Calculations on Cu2SnY (space group P63/mmc, #194) with DFT (r2SCAN) yield a mean Bader charge (Y) of 1.67 e, a mean Bader charge (Cu) of -0.60 e and a mean Bader charge (Sn) of -0.46 e.
Calculations on Cs2O7SrV2 (space group C2/c, #15) with DFT (r2SCAN) yield an electron mass (at 16° from c) of 3.6 m_e, an electron mass (at 16° from the normal to the bc plane) of 5.5 m_e and an electron mass (along b) of 18 m_e.
With r2SCAN+rVV10, we obtain for Ag3Br8Th (space group R-3m, #166) a site moments (Ag) of 0.12 μB.
Calculations on CsPPdS4 (space group I4/mcm, #140) with hybrid DFT (HSE06) yield a calculated band gap of 2.70 eV.
Calculations on Ca2CoNiO12Si4 (space group C2, #5) with r2SCAN+U yield a bulk modulus of 122 GPa.
With r2SCAN+rVV10, we obtain for BiClF8 (space group P-1, #2) a mean Bader charge (Bi) of 3.01 e, a mean Bader charge (Cl) of 1.48 e and a mean Bader charge (F) of -0.56 e.
Calculations on NaCl-type terbium monophosphide with DFT (r2SCAN) yield a colour CIELAB (L*) of 65, a colour CIELAB (a*) of 2, a colour CIELAB (b*) of 1 and a colour CIELAB (C*) of 2.
Calculations on BaSr3Pt2 (space group C2/m) with r2SCAN+rVV10 yield a states at Fermi level with spin-orbit coupling of 0.41 per eV per atom.
Calculations on AgCu2La2 (space group P4/mbm, #127) with DFT (r2SCAN) yield a shear modulus of 13.8 GPa, a Young's modulus of 38.4 GPa, a Poisson ratio of 0.39, a density of 7.30 g/cm³, a hydrostatic bulk modulus of 59.6 GPa and a universal anisotropy index of 1.9.
With hybrid DFT (HSE06), we obtain for Br6GaInTl2 (space group R-3, #148) a calculated least direct gap of 2.45 eV, a calculated band gap with spin-orbit coupling of 2.02 eV and a calculated least direct gap with spin-orbit coupling of 2.43 eV.
With DFT (r2SCAN), we obtain for BaCu2Zn (space group R-3m, #166) an elastic constant (C11) of 108 GPa, an elastic constant (C12) of 46.7 GPa, an elastic constant (C13) of 23.7 GPa, an elastic constant (C33) of 77.5 GPa, an elastic constant (C44) of 8.2 GPa and an elastic constant (C14) of -0.2 GPa.
With r2SCAN+U, we obtain for Rb4LiPu3O12 (space group I4/m) a quadrupole coupling size (Li) of 0.026 MHz and a highest NQR line (Li) of 0.013 MHz.
Calculations on F5NaPu (space group P-1, #2) with DFT (r2SCAN) yield a net magnetic moment of 0.57 μB per atom.
Calculations on AmCl4Li (space group I41/a, #88) with hybrid DFT (HSE06) yield a calculated band gap of 2.94 eV.
With r2SCAN+SOC, we obtain for indium(II) sulfide (space group R3m, #160) a valence spin splitting of 0.00 meV and a conduction spin splitting of 0.00 meV.
Calculations on ScSe5Y4 (space group I4/mmm, #139) with DFT (r2SCAN) yield an absorption of a small sphere in water (400 to 700 nm) of 51 μm²/μm³ and an absorption of a small sphere in water (700 to 1350 nm) of 6.0 μm²/μm³.
Calculations on FrGdPo3Zn (space group Cmcm, #63) with r2SCAN+rVV10 yield a nearest neighbours (Zn–Po) of 2.73 Å, a nearest neighbours (Gd–Po) of 3.16 Å and a nearest neighbours (Fr–Po) of 3.94 Å.
With DFT (r2SCAN), we obtain for La4CuSi3 (space group Pmm2) a volume of 26.0 Å³ per atom.
With r2SCAN+U, we obtain for CaMg6NiO8 (space group P4/mmm) a mean Bader charge (Ca) of 1.47 e, a mean Bader charge (Mg) of 1.75 e, a mean Bader charge (Ni) of 1.24 e and a mean Bader charge (O) of -1.65 e.
With DFT (r2SCAN), we obtain for YScAg2Ge2 (space group P3m1) a volume of 19.9 Å³ per atom.
Calculations on α-MoSi2 (space group I4/mmm) with hybrid DFT (HSE06) yield a calculated band gap of 0.00 eV.
With r2SCAN+rVV10, we obtain for CaI6Sc2 (space group P-1, #2) a net magnetic moment of 0.00 μB per atom.
With DFT (r2SCAN), we obtain for LaLi2N4Tc (space group Pmn21, #31) a quadrupole coupling size (La) of 57.2 MHz, a highest NQR line (La) of 12.1 MHz, a field gradient Vzz (Tc) of 4.65 ×10²¹ V/m², a field gradient's asymmetry (Tc) of 0.04, a quadrupole coupling size (Tc) of 14.5 MHz and a highest NQR line (Tc) of 2.42 MHz.
Calculations on AuPd2Sc2 (space group P4/mbm, #127) with DFT (r2SCAN) yield a width of hyperbolic range of 0.00 eV and a mean interband ε2 from 800 to 2500 nm of 32.
With r2SCAN+rVV10, we obtain for AlBrS (space group Pca21, #29) a formation energy of -1.26 eV per atom.
With DFT (r2SCAN), we obtain for MoRuRhPt (space group Pmmm) an electrons per atom (filled shells, Mo 4d) of 5.1, a band centre from the Fermi level (filled shells, Mo 4d) of -3.49 eV, an electrons per atom (filled shells, Ru 4d) of 7.2, a band centre from the Fermi level (filled shells, Ru 4d) of -3.05 eV, an electrons per atom (filled shells, Rh 4d) of 8.2 and a band centre from the Fermi level (filled shells, Rh 4d) of -3.42 eV.
Calculations on BaPd2Sb2 (space group P21/m, #11) with r2SCAN+rVV10 yield a colour CIELAB (L*) of 72, a colour CIELAB (a*) of 9, a colour CIELAB (b*) of 22 and a colour CIELAB (C*) of 24.
With DFT (r2SCAN), we obtain for La2Rh2Cu (space group C2/c) a mean interband ε2 from 800 to 2500 nm of 32.
With DFT (r2SCAN), we obtain for Cs4Cu3F10 (space group C2) a hole mass (along b) of 1.8 m_e.
With r2SCAN shifted to the HSE06 gap, we obtain for Cs2H7Os (space group C2/c, #15) a refractive index at long wavelengths of 1.77, an electronic permittivity of 3.13, a refractive index at 589 nm of 1.87, a birefringence at long wavelengths of 0.025, a birefringence at 589 nm of 0.165 and an onset of direct absorption at 1 per μm of 2.28 eV.
With r2SCAN+rVV10 shifted to the HSE06 gap, we obtain for Na4MgSi2Te6 (space group C2) a refractive index at long wavelengths of 2.51, an electronic permittivity of 6.32, a refractive index at 589 nm of 2.75, a birefringence at long wavelengths of 0.200, a birefringence at 589 nm of 0.257 and an onset of direct absorption at 1 per μm of 2.76 eV.
Calculations on Cs4SrU3O12 (space group Im-3m) with hybrid DFT (HSE06) yield a calculated band gap with spin-orbit coupling of 2.93 eV.